1. MgCu15Zn4 (P4/mmm): r2SCAN meta-GGA unscreened plasma energy of the conduction electrons 8.46 eV, lowest principal unscreened plasma frequency 8.25 eV, lowest plasmon excitation energy 10.31 eV, localized surface plasmon resonance quality factor −ε1/ε2 at 633 nm 3.5, solar absorptance of an opaque sample 17 %, luminous transmittance T_lum for a 10 nm thin film 49 %